Simulation summary

| Compound | Symmetry | System | Functional | Remark | γ_surf [J/m^2] |
|---|---|---|---|---|---|
| La4Pd6O19 | I23 | (211) surface | r2SCAN meta-GGA | - | 1.29 |
| tetragonal Mg11Zn4VS16 | I4/mmm, No. 139 | (001) face | r2SCAN meta-GGA | - | 0.43 |
| orthorhombic KCuZrS3 | Cmcm, No. 63 | (130) face | r2SCAN meta-GGA | - | 0.41 |
| monoclinic K15Sc7Ir8O30 | Cm, No. 8 | (10-1) face | r2SCAN meta-GGA | may be polar | 1.06 |
| NaSc2S3 | P63/mmc | (10-10) surface | r2SCAN meta-GGA | - | 0.63 |
| tetragonal PdAu7 | I4/mmm, No. 139 | (112) face | r2SCAN meta-GGA | - | 1.08 |
| orthorhombic Pt3CuAl | Cmcm, No. 63 | (151) face | r2SCAN meta-GGA | - | 1.66 |
| Ca2TbAu2As2 | R-3m | (0001) surface | r2SCAN meta-GGA | - | 0.41 |
| tetragonal Zn2PtO4 | P4122, No. 91 | (110) face | r2SCAN meta-GGA | may be polar | 1.75 |
| triclinic LiGdHg10Se4S8 | P1, No. 1 | (10-1) face | r2SCAN+rVV10 | - | 0.31 |
| tetragonal Cu2RhSiS4 | I-42m, No. 121 | (001) face | r2SCAN meta-GGA | - | 0.46 |
| Li2Mg2Nb5Ir5Zn4Ga2 | Imm2 | (051) surface | r2SCAN meta-GGA | may be polar | 1.97 |
| hexagonal SrAl3 | P63/mmc, No. 194 | (10-10) face | r2SCAN meta-GGA | - | 0.80 |
| orthorhombic cesium nitrate (CsNO3) | Pmmn, No. 59 | (121) face | r2SCAN+rVV10 | - | 0.28 |
| orthorhombic K2CdZnP2 | Pmmn, No. 59 | (120) face | r2SCAN meta-GGA | - | 0.47 |
| orthorhombic rubidium germanium chloride (RbGeCl3) | Pna21, No. 33 | (201) face | r2SCAN+rVV10 | - | 0.19 |